compound, symmetry, system, functional, minimum Ag/Hg site-exchange energy [eV]
Ag2 Ge1 Hg1 S4, I4̄2m, elements: Ag and Hg, HSE06 hybrid DFT, 0.20